DFT results

| Formula | Space group | Functional | Formation energy from the elements [eV/atom] |
|---|---|---|---|
| I4 Tl2 Zn1 | P2$_1$ | r2SCAN+rVV10 | -0.71 |
| P2 Pb1 Rb2 S6 | R$\bar{3}$m | r2SCAN+rVV10 | -0.79 |
| Al1 Bi1 S4 Sr1 | P2$_1$/m | r2SCAN+rVV10 | -1.31 |
| La3Ag5Zn6 | Immm | r²SCAN | -0.28 |
| Ag2Ta2(P2O7)3 | P63/m | r²SCAN | -2.32 |
| Ca1 Co2 Ga3 | Cmcm | r²SCAN | -0.34 |
| As2 Nd1 Pd2 | I4/mmm | r²SCAN | -0.93 |
| Cl6 Te4 Zr1 | P$\bar{1}$ | r2SCAN+rVV10 | -1.17 |
| O2 Pu1 Te1 Y1 | I4mm | r²SCAN | -3.08 |
| Li5 Mn3 O16 P4 | Pm | r2SCAN+U | -2.51 |
| C$_{17}$H$_{17}$N$_3$O$_4$ | P1 | r2SCAN+rVV10 | -0.26 |
| Ge1 La1 Pd3 | Cmcm | r²SCAN | -0.82 |